Simulation summary

C14H24Cl12MnN8Nb6 [Fm-3m] by r2SCAN+rVV10 -> bulk modulus B 31 GPa
Y3ZnAl3 [C2/m] by r2SCAN meta-GGA -> bulk modulus B 70 GPa
AuPt2Mn [No. 123] by r2SCAN meta-GGA -> bulk modulus B 196 GPa
Ni2MgAs2 [No. 12] by r2SCAN meta-GGA -> bulk modulus B 109 GPa
IrSrN [No. 131] by r2SCAN meta-GGA -> bulk modulus B 120 GPa
C10H16O10Zn [No. 2] by r2SCAN+rVV10 -> bulk modulus B 24 GPa
Ru3W [No. 194] by r2SCAN meta-GGA -> bulk modulus B 335 GPa
TaH [No. 66] by r2SCAN meta-GGA -> bulk modulus B 215 GPa